formula, symmetry, theory, intrinsic Seebeck coefficient at 600 K with DOS scattering [μV K⁻¹], intrinsic Seebeck coefficient at 900 K with DOS scattering [μV K⁻¹]
BaNbO₃, P6₃/mmc, HSE06 with spin–orbit coupling, 132, 127